Q: What does r2SCAN+rVV10 give for H2O adsorbed on a full inhibitor layer of 2,2,6,6-tetramethyl-3,5-heptanedione (enol) (bound by Hthd → C11H19O2* + ½ H2; 1.3 per nm²) on bare Cu(111) surface (simulation cell cross-section 1.48 nm²) (remark: includes a rearrangement of the surface)?
A: The shortest distance from the molecule's O to the surface's Cu is 2.12 Å, the shortest distance from the molecule's H to the surface's O is 1.70 Å and the net Bader charge of the adsorbed molecule is 0.03 e.

Task: estimate the r2SCAN meta-GGA result for an In atom (bonded to 5 O at 2.07 to 2.24 Å) in amorphous In-Ga-Zn-O (In:Ga:Zn = 10:1:1) (pristine, quenched model 1) (remark: such values missed their lab check, which had only other elements; a learned potential made the glass).
Answer: quadrupole coupling C_Q of ¹¹⁵In 115 MHz and field-gradient asymmetry η 0.66

Task: estimate the detailed balance with unit sticking on rev-vdW-DF2 result for the cyclo-CH$_{2}$CH$_{2}$CH$_{2}$CH$_{2}$CH$_{2}$ adsorption structure on W(110) (remark: this method missed its lab check on binding energies).
Answer: log10 of the desorption rate constant in s⁻¹ (200 °C) 9.9, log10 of the desorption rate constant in s⁻¹ (300 °C) 11.0 and log10 of the desorption rate constant in s⁻¹ (400 °C) 11.7

Q: What does r2SCAN + T-matrix and Boltzmann transport give for a H-on-O substitution (H$_{O}$) in bromellite (beryllium oxide) (1E20 defects/cm3 of charge -1, H shifted off its lattice site (interstitial-like, adjacent vacancy), no phonon scattering by carriers, direction-averaged) (remark: this method missed its lab check on dopants that give free carriers; the defect's scattering is probably a little low)?
A: The lattice thermal conductivity at 300 K (with only the defect's force-constant change) is 149 W/(m K).

Task: estimate the r2SCAN meta-GGA result for an O atom (bonded to 3 Ga; 3.85 Å from the defect) at an O vacancy (charge +2; the missing O was bonded to 4 Ga; nearest metals Ga at 1.9 Å, Ga at 2.1 Å, Ga at 2.4 Å, Ga at 2.6 Å and Ga at 3.1 Å) in Ga$_{2}$O$_{3}$ in the amorphous phase (remark: such values missed their lab check; a learned potential made the glass).
Answer: quadrupole coupling C_Q of ¹⁷O 6.89 MHz and field-gradient asymmetry η 0.47

Q: What does r2SCAN meta-GGA give for the C11b WSi2(110) / 7 atomic planes of Ti-terminated rock-salt TiN(111) / C11b WSi2(110) junction (listed from the bottom up, matched at 3:7:3 surface cells, strained by up to 1%, each crystal's close-packed rows turned from the last one's by 19° then 19°) (remark: this method missed its lab check; an idealized interface)?
A: The work of adhesion (between the TiN and the upper WSi2) is 4.55 J/m².

Q: What does HSE06 ΔSCF on r2SCAN+rVV10 geometries give for an N atom (bonded to 3 H, and to Hf of the surface; donating an H bond to O) of intact adsorbed NH3 on bare monoclinic HfO2(-111) (coverage 0.76 per nm²) (remark: its lab check passed, but had no case like this)?
A: The core-level N 1s binding energy (from the vacuum level of the adsorbate-free surface, calibrated to one measured line) is 405.74 eV.

Task: estimate the LAK on r2SCAN geometries result for an O atom (bonded to 1 In and 2 Ga at 1.86 to 2.13 Å) in low-density a-InGaZnO$_{4}$ (ρ = 5.53 g/cm³) (pristine, quenched model 4) (remark: such values missed their lab check; a learned potential made the glass).
Answer: quadrupole coupling C_Q of ¹⁷O 5.86 MHz

Q: What does HSE06 ΔSCF on r2SCAN geometries give for an O atom (neighbours In at 2.07 Å (which has 5 O), In at 2.23 Å (5 O), In at 2.23 Å (5 O), In at 2.45 Å (6 O); 2.59 Å from the defect) at interstitial H (charge -1; as H on metal; nearest metals In at 1.8 Å, In at 1.9 Å, In at 2.8 Å, In at 2.9 Å and In at 3.5 Å) in In$_{2}$O$_{3}$ in the amorphous phase (remark: not checked against measurements; a learned potential made the glass; usually not the lowest form at this charge; without the cell's charged background, about 0.2 eV higher per unit of positive charge)?
A: The core-level O 1s binding-energy shift (relative to its element's mean in the defect-free film) is -0.40 eV.

Q: What does r2SCAN on r2SCAN+rVV10 geometries give for a freestanding ZrO$_{2}$ membrane with (100) faces and 6 cation layers, derived from the monoclinic P21/c polymorph (with 2 adsorbed H$_{2}$O per face in a 28 Å² surface unit cell) (remark: the same calculation in r2SCAN+rVV10 missed its lab check)?
A: The surface energy (mean of both faces, relative to the crystal and free H2O at 0 K) is -0.13 J/m2 and the energy change from the bare film (per H2O taken up, negative if favorable) is -1.606 eV.

Task: estimate the r2SCAN+rVV10 result for wurtzite-type Zn$_{0.67}$Mg$_{0.33}$O with beryllium substituted on 16.7% of the cation sites (0 GPa, Zn$_{24}$Mg$_{16}$Be$_{8}$O$_{48}$ quasirandom supercell, single configuration).
Answer: mean Bader charge of Zn 1.27 e, mean Bader charge of Mg 1.73 e, mean Bader charge of Be 1.77 e and mean Bader charge of O -1.51 e

Task: estimate the rev-vdW-DF2//r2SCAN+rVV10 result for a rearranged form of bare C54-TiSi2(001), after adsorbing 5.1 H per nm² (1.57 nm^2 surface supercell).
Answer: work function 4.68 eV and change in work function from the unmodified surface 0.10 eV

Q: What does r2SCAN ΔSCF on r2SCAN+rVV10 geometries give for an O atom (bonded to C, and to Al and Ru of the surface) of intact adsorbed CF3COOH on clean RuAl(110) surface (adsorption density 1.00 nm⁻²) (remark: its lab check passed, but had no case like this)?
A: The core-level O 1s binding energy (from the Fermi level, calibrated to one measured line) is 531.39 eV.

Task: estimate the DFT (PBEsol) result for HfO$_{2}$ (polar orthorhombic Pca2₁) doped with Ba on 3.12% of the cation sublattice and charge-balanced by vacancies on 1.56% of O sites (epitaxially strained to the (001) plane of the polar phase at +1% biaxial strain, in its own lowest-energy orientation, single Hf$_{31}$BaO$_{63}$ SQS) (remark: not checked against measurements).
Answer: shortest edge of the pseudocubic cell 5.001 Å, middle edge of the pseudocubic cell 5.071 Å and longest edge of the pseudocubic cell 5.301 Å

Q: What does r2SCAN+rVV10//rev-vdW-DF2 give for the reaction Ti(NH3)Br3* → Ti(NH2)Br3* + H* on N/Ti-terminated TiN(100) (remark: the same calculation in rev-vdW-DF2 missed its lab check)?
A: The activation barrier from the adsorbed reactant is 0.58 eV.

Q: What does r2SCAN+rVV10 give for Zr(NMe2)4 adsorbed on amorphous SiO2 with 4.1 OH per nm² (coverage 0.69 per nm², intact) (remark: one small patch, and a learned potential made the glass; the surface is metastable, as it has a lower form; at best metastable, as a reacted form is lower in r2SCAN+rVV10)?
A: The net Bader charge on the adsorbate is 0.06 e and the vacuum level shift on adsorption is -0.51 eV.